Simulation summary

| Crystal | Symmetry | Case | Method | Remark | Result |
|---|---|---|---|---|---|
| AgCa₃Si₃(20-1) surface | #12 | - | RPBE | - | ΔE_N (RPBE) -0.42 eV |
| La₂GeSi(001) surface | #11 | - | RPBE | - | ΔE_N (RPBE) -0.80 eV |
| AlRhLu | #62 | - | RPBE | −0.86 eV on another face | ΔE_N (RPBE) -1.16 eV |
| Hg₃Ba₅O(001) surface | #129 | - | RPBE | - | ΔE_N (RPBE) 0.37 eV |
| DyCo2In | Pmma | (001) surface | RPBE | - | ΔE_N (RPBE) -0.24 eV |
| Rh₂Y₂Li | #127 | - | RPBE | −0.54 eV on another face | ΔE_N (RPBE) -0.76 eV |
| GaFe₈(10-11) surface | #148 | - | RPBE | - | ΔE_N (RPBE) -0.87 eV |
| Bi₂ZrSc(10-12) surface | #187 | - | RPBE | - | ΔE_N (RPBE) -2.24 eV |
| Sc₂CSe | #194 | - | RPBE | −0.91 eV on another face | ΔE_N (RPBE) -0.59 eV |
| Li8Mg | I4/mmm | (100) surface | RPBE | - | ΔE_N (RPBE) -0.69 eV |
| icosahedral boron arsenide (B₆As) | - | - | RPBE | −0.61 eV and −1.58 eV on other faces | ΔE_N (RPBE) 0.15 eV |
| Ir₂Os₇Mo₆N₃(001) surface | #8 | slab: large | RPBE | - | ΔE_N (RPBE) -1.00 eV; ΔE_O (RPBE) 0.23 eV; RPBE adsorption energy of N relative to that of O -1.23 eV |
| Mo7Se8 | P31 | (10-11) surface | RPBE | - | ΔE_N (RPBE) -1.01 eV |
| RuLaSi(001) surface | #129 | - | RPBE | - | ΔE_N (RPBE) -0.96 eV |
| Al4BiSb3 | P-43m | (100) surface | RPBE | - | ΔE_N (RPBE) 0.13 eV |
| ScCoSi | Pnma | (101) surface | RPBE | - | ΔE_N (RPBE) -0.86 eV |